DFT results

ScB2N3 (space group P63/mmc)
functional: rev-vdW-DF2
mass per unit volume: 2.663 g cm⁻³
average nearest-neighbor distance: 1.719 angstrom
a: 2.975 angstrom
cell parameter along the c axis: 17.67 angstrom
average of the 3 shortest interatomic distances from the Sc site: 1.718 angstrom

BaMnO2S (space group P4/mmm), on the lattice of BaTiO2S
functional: DFT-PBEsol
net spin moment: 0.7 Bohr magnetons per atom